DFT results

ωB97M-V//ωB97X-D3(BJ) gives the gas-phase dissociation Ni(OH)(Me-amd)⁺ → Ni(Me-amd) + OH⁺ (Me-amd: N,N'-dimethylacetamidinato) (remark: not checked against measurements; a ground state's spin is unsure) a dissociation energy at 0 K of 9.35 eV.

B2GP-PLYP-D3(BJ)//ωB97X-D3(BJ) predicts that the gas-phase dissociation AsOCl2 → AsCl2 + O (remark: not checked against measurements) has a bond dissociation energy at 0 K of 3.13 eV.

transition-state theory on ωB97M-V//r2SCAN+rVV10 gives (ethylcyclopentadienyl)(pyrrolyl)ruthenium adsorbed on a full inhibitor layer of acetic acid (bound by AcOH + OH* → C2H3O2* + H2O; 0.7 per nm²) on methylated amorphous SiO₂ with 2.8 Si-CH₃/nm² and 1.4 OH/nm² (model of SiOCH) (1.45 nm² cell, gas at 10 Pa) (remark: not checked against measurements; one patch of a glass that a learned potential made; the slab may have a lower form; with estimated vibrations) a log10 of the equilibrium fractional coverage by the intact molecule, ignoring reactions (250 °C) of -7.8.

DFT-r2SCAN gives nickel monoaluminide (space group Pm-3m) (in tension along [100], other stresses relaxed) (remark: past the first instability in r2SCAN) a transverse strain (perpendicular to the load and to [010], at 55% tensile strain) of -11.4 %, a transverse strain (perpendicular to the load and to [010], at 57.5% tensile strain) of -11.5 %, a transverse strain (perpendicular to the load and to [010], at 60% tensile strain) of -11.5 %, a transverse strain (perpendicular to the load and to [010], at 62.5% tensile strain) of -11.6 %, a transverse strain (perpendicular to the load and to [010], at 65% tensile strain) of -11.7 % and a transverse strain (perpendicular to the load and to [010], at 67.5% tensile strain) of -11.8 %.

DFT-r2SCAN predicts that cubic SiC (3C, F-43m) doped with 4.5×10²⁰ cm⁻³ As (0.926% of the Si sites) (periodic array of neutral dopants, at the undoped r2SCAN lattice, no spin-orbit coupling) (remark: not checked against measurements) has a band velocity relative to the undoped band's (corrected for the array's band folding, at the Fermi surface) of 1, a spectral weight kept by the unfolded band (at the Fermi surface) of 99 %, a share of the band on As (at the Fermi surface) of 1.5 % and a share of the band on the replaced atom before doping (at the Fermi surface) of 0.6 %.

HSE06 on r2SCAN geometries predicts that an O atom (bonded to 2 In and 1 Zn at 1.94 to 2.10 Å) (the higher in coupling of 2 such) in amorphous InGaZnO4 (cooled at 3 K/ps) (defect-free, quenched sample 3) (remark: such values missed their lab check; a learned potential made the glass) has a quadrupole coupling C_Q of ¹⁷O of 6.02 MHz.

r2SCAN+rVV10 gives pseudomorphic Pt on the bare Ti-face of TiN(111) a biaxial misfit strain (positive if stretched) (against its own fcc (111)) of 7.6 %.

r2SCAN+rVV10//rev-vdW-DF2 predicts that CCHCC(C)O/Ir(211) (remark: the same calculation in rev-vdW-DF2 missed its lab check) has a formation energy (against CH4(g), H2O(g) and H2(g)) of 6.75 eV.

HSE06 + Boltzmann transport with a constant mean free path predicts that Ir₃HfB₄ (space group P6₃/m) (r2SCAN structure) (remark: not checked against measurements) has a transverse orbital magnetoresistance Δρ/ρ (averaged over three axes, with field times mean free path at 100 T nm) of 0.85 %, a transverse orbital magnetoresistance Δρ/ρ (averaged over three axes, with field times mean free path at 1000 T nm) of 31 %, a longitudinal orbital magnetoresistance Δρ/ρ (averaged over three axes, with field times mean free path at 100 T nm) of 0.49 % and a longitudinal orbital magnetoresistance Δρ/ρ (averaged over three axes, with field times mean free path at 1000 T nm) of 18 %.

r2SCAN+rVV10 gives a free-standing Hf₀.₅Zr₀.₅O₂ slab (parent phase: monoclinic P21/c, orientation: (-111), cation layers: 5) (Hf and Zr in alternate planes, in-plane lattice relaxed, with areas as cut, bare) (remark: not checked against measurements; the k-mesh can miss a band edge) an ionisation energy (mean of both faces) of 6.89 eV, an electron affinity (mean of both faces) of 2.93 eV and a calculated band gap (counting any surface states) of 3.96 eV.

LAK + Boltzmann transport with a constant mean free path gives CsCl-type TlCa (space group Pm-3m) (r2SCAN structure) (remark: the same calculation in r2SCAN missed its lab check) an apparent carrier density from the size of the mean Hall coefficient at 295 K of 12.7 ×10²² cm⁻³ and a Hall mobility at 295 K per nm of mean free path of 0.421 cm²/(V s).

harmonic transition-state theory on RPBE//rev-vdW-DF2 gives the ALD surface step MoCl₄* + H* → MoCl₃* + HCl* on Mo(110) with 5.3 nm⁻² of preadsorbed H (1.12 nm² cell) (remark: it may split as it lands; no saddle, and the path may rise further; may be too fast, as any rise to the separated fragments isn't counted) a log10 of the forward rate constant in s⁻¹ (200 °C, per site at unit coverages) of -11.3, a log10 of the forward rate constant in s⁻¹ (300 °C, per site at unit coverages) of -6.7 and a log10 of the forward rate constant in s⁻¹ (400 °C, per site at unit coverages) of -3.5.